{"compound": "cubic Sc₂O₃", "system": "Al-on-Sc substitution adjacent to a F-on-O substitution (AlSc–FO), lowest-energy configuration for each charge state", "method": "HSE06", "remark": "the supercell may bias an open shell's anisotropy; a charge isn't stable at this strain; not checked against measurements", "change in formation energy at +2% biaxial strain in the (001) plane in the most favourable orientation (charge 0) [meV]": 104}
{"compound": "Ge", "system": "substitutional Tc (TcGe), lowest-energy configuration for each charge state", "method": "HSE06", "remark": "a charge isn't stable at this strain", "change in formation energy at +2% biaxial strain in the (001) plane in the most favourable orientation (charge 0) [meV]": -17}